Crystal & Symmetry & System & Theory & Minimum Al–Al separation [Å] \\
\hline
Ca2Sc2AlZn7 & Pm & far pair & DFT (r2SCAN) & 5.350 \\